r2SCAN+rVV10 gives the band of the antisymmetric deformation of CH3 bonded to Si (6 modes per cell) at the reacting site before the step O-SiMe3* + SiH(NMe2)3 → O-SiH(NMe2)2* + SiMe3(NMe2) (earlier: SiMe3(NMe2) binds at O-H and loses NMe2 as HNMe2) on (101)-oriented alpha-cristobalite SiO2 with 4.9 Q3 Si-OH surface sites per nm² (in-plane cell area of 1.6 nm²) (remark: not checked against measurements) an out-of-plane IR intensity per cell of 8.4 km/mol.